## Mg2SiGeP2As2 [No. 1], P1 site ordering, fraction of unlike pairs = 58%
PBEsol results
volume per atom: 23 Å³ per atom

## YMnTiSn2 [No. 119]
mBEEF results
remark: doubtful: it includes the strain energy of another functional's geometry
E_f: -0.4 eV per atom

## Na2CO3 [P63/mmc], -1% biaxial strain in the (0001) plane
M06-SX results
computed lowest direct bandgap: 5.270 eV

## In2Al2SbAs3 [Cmmm]
PBEsol+D3 results
electronic DOS in a window of about ±0.2 eV centered on the Fermi energy: 0.483 states/eV per atom

## CsRbPtH4 [No. 119], +1% uniaxial deformation along [100]
optB88-vdW results
volume per atom: 22 Å³ per atom

## Y2TiNb3Ge4 [No. 21]
PET-OMat-S (machine-learned potential) results
remark: without LO-TO splitting
highest phonon wavenumber at q = 0 (without LO–TO splitting): 294 cm⁻¹

## Ba2NiLi3Si2 [P3m1]
r2SCAN results
stiffness matrix element C33: 75.20 GPa
stiffness matrix element C44: 4.99 GPa
ν_VRH: 0.320

## LiSc2NbO6 [P21/c]
DSH results
computed band gap: 6.2 eV

## Ta5CN4 [No. 166], at 4.5 GPa
HSE06 results
volume per atom: 11 Å³ per atom

## ordered Zr0.5Hf0.5Se2 [No. 10]
r²SCAN+rVV10 results
computed lowest direct bandgap: 0.852 eV

## Cu4Ag2PdIn3Sn2 [No. 6], +3% uniaxial deformation along [001]
r2SCAN results
lattice parameter a: 7.551 Å
unit-cell parameter b: 4.318 Å
c-axis length: 14.71 Å
volumetric mass density: 8.169 g/cm^3
⟨dNN⟩: 2.604 Å
shortest center-to-vertex distance in the Sn coordination polyhedron: 2.542 Å

## CdCrRh2 [P4/mmm]
PBEsol results
E_f: -0.1 eV per atom

## K2TiN2 [No. 164]
PBEsol results
electronic DOS in a window of about ±0.2 eV centered on the Fermi energy: 0.443 states/eV per atom

## GaCoF6 [R-3], -1.5% uniaxial strain along [0001]
PBEsol results
electronic DOS in a window of about ±0.2 eV centered on the Fermi energy: 0.768 states/eV per atom
spin polarisation of the electronic states near the Fermi level: -100 %
maximum local spin moment: 3.111 μB
strain energy: 0.734 meV/atom
longitudinal stress in uniaxial tension (+) or compression (−): -1.280 GPa

## Ca3Au2Zn2Sb4 [P-3m1], -2.4% biaxial strain in the (0001) plane
optB88-vdW results
electronic DOS in a window of about ±0.4 eV centered on the Fermi energy: 0.151 states/eV per atom

## BaTa2Se2S4 [No. 8], at 0.5 GPa
evGW0@r²SCAN results
computed band gap: 2.1 eV